With r2SCAN, we obtain for a Zn atom (bonded to 4 O; to 5 O without the defect; 2.61 Å from the defect) at an O vacancy holding one H (charge -1; as H on metal; the missing O was bonded to 2 Ga and 1 Zn; nearest metals Ga at 2.0 Å, Ga at 2.2 Å, In at 2.6 Å, Zn at 2.6 Å and Ga at 3.3 Å) in amorphous InGaZnO4 of low density (5.24 g/cm³) (remark: such values missed their lab check; a learned potential made the glass; it may ionize in a larger cell; metals trap two of the electrons, and in HSE06 such forms are almost never as stable as charge +1) a C_Q(⁶⁷Zn) of 19.4 MHz and an asymmetry parameter of the nuclear quadrupole interaction of 0.21.